Computed values

compound & space group & method & electronic heat capacity coefficient γel [mJ/(mol K²)] \\
\hline
Li5Pd4 & P-3m1 & PBEsol with the coupling to phonons & 6.76 \\
barium iridium phosphide (BaIrP) & P213 & PBEsol with the coupling to phonons & 3.06 \\
ε-NiIn & P6/mmm & PBEsol with the coupling to phonons & 2.38 \\
NbOs3 & Pm-3m & PBEsol with the coupling to phonons & 17.97 \\